Calculated properties

A C atom (bonded to H and 2 N; C-N 1.33 Å) of intact adsorbed 1,2,4-triazole on amorphous SiO2 after drying, with 1.4 free OH/nm² and exposed, strained Si centers (coverage 0.69 per nm²) was studied in HSE06 ΔSCF on r2SCAN+rVV10 geometries (remark: not checked against measurements; one small patch, and a learned potential made the glass; the surface is metastable, as it has a lower form; less sure, as electrons probably drifted into a level that the hole pulls down), where its core-level C 1s binding-energy shift (relative to C bonded to H and 2 N in gaseous triazole, 1.32 and 1.34 Å from its heavy neighbours) equals 1.63 eV.